With DFT-PBE, we obtain for YScAlN3 [P3m1] an atomic volume of 11.6 Å^3/atom.